Calculated properties

At the r2SCAN meta-GGA level, GdOsSi (No. 129) shows a ρ of 10.51 g/cm3, an atomization energy per atom of 6.31 eV atom⁻¹ and a density of states at the Fermi energy of 0.55 per eV per atom.
According to r²SCAN+U, zirconium molybdate phosphate (No. 60) has a ρ of 3.29 g/cm3.
At the GGA-PBE level, LiMgMn2Te4 (No. 121) shows a ρ of 4.32 g/cm3, an atomization energy per atom of 2.99 eV atom⁻¹ and a density of states at the Fermi energy of 0.36 per eV per atom.
According to r2SCAN meta-GGA, Re6BeB2 (No. 70) has a ρ of 18.16 g/cm3, an E_hull (compound itself excluded from the hull) of 7 meV per atom, an atomization energy per atom of 7.10 eV atom⁻¹ and a density of states at the Fermi energy of 0.52 per eV per atom.
At the r2SCAN meta-GGA level, ScCo5 (No. 216) shows a ρ of 7.51 g/cm3, an atomization energy per atom of 4.70 eV atom⁻¹ and a density of states at the Fermi energy of 0.866 per eV per atom.
In experiments on CdTiO3 (R-3), the density is 5.8 g/cm³ (ilmenite). According to r²SCAN+rVV10, ilmenite cadmium titanate (No. 148) has a ρ of 5.91 g/cm3, an E_hull (compound itself excluded from the hull) of -31 meV per atom and an atomization energy per atom of 5.56 eV atom⁻¹.
At the r2SCAN meta-GGA level, KSnS2 (No. 166) shows a ρ of 3.61 g/cm3, an E_hull (compound itself excluded from the hull) of 121 meV per atom, an atomization energy per atom of 3.33 eV atom⁻¹ and a density of states at the Fermi energy of 0.88 per eV per atom.
At the r²SCAN+rVV10 level, silver tetrachloropalladate (No. 14) shows a ρ of 5.11 g/cm3, an E_hull (compound itself excluded from the hull) of 11 meV per atom and an atomization energy per atom of 2.97 eV atom⁻¹.